First-principles data

[LDA] AuCuNi2 (#65) (remark: doubtful): mean Fermi velocity = 2.362 10⁵ m/s